[HSE06+D3] BeIF (P21/c): E_f = -1.95 eV atom⁻¹
[r2SCAN+U] Tl3NiF5 (P4/mmm): E_f = -2.04 eV atom⁻¹
[r2SCAN+rVV10] orthorhombic RbMn2AsS (Cmmm): E_f = -0.95 eV atom⁻¹
[r²SCAN] tetragonal KCuCrF6 (I-4m2): E_f = -2.68 eV atom⁻¹
[r²SCAN] NbMnSb (F-43m): E_f = -0.15 eV atom⁻¹
[r²SCAN] monoclinic osmium tetroxide (C2/c): E_f = -1.02 eV atom⁻¹ [experiment: formation enthalpy -94.2 kcal/mol (yellow, 298 K)]
[r²SCAN] tetragonal Zr3Co5B2 (P4/mbm): E_f = -0.42 eV atom⁻¹
[HSE06+D3] tetragonal CuGaSi2P4 (I-42m): E_f = -0.30 eV atom⁻¹